Formula & Method & Result \\
\hline
the gas-phase protolysis VOCl3 + (CH3)2NNH2 → VO(CH3N(CH3)NH)Cl2 + HCl & ωB97X-D3(BJ) & r_V–N (new bond in product 1) 1.91 angstrom; BO_Mayer(V–N) of the new bond in product 1 1.49; V Hirshfeld charge (first product) 0.41 e; distance between the newly bonded H and Cl atoms in the second product 1.28 angstrom; MBO of the newly formed H–Cl bond in product 2 0.99 \\
ligand-exchange reaction VOCl$_3$ + SiH$_3$N(CH$_3$)$_2$ → VO(N(CH$_3$)$_2$)Cl$_2$ + SiH$_3$Cl in the gas phase & ωB97X-D3(BJ) & r_V–N (new bond in product 1) 1.77 angstrom; BO_Mayer(V–N) of the new bond in product 1 1.24; V Hirshfeld charge (first product) 0.45 e; distance between the newly bonded Si and Cl atoms in the second product 2.05 angstrom; MBO of the newly formed Si–Cl bond in product 2 1.13; Si Hirshfeld charge (product 2) 0.34 e \\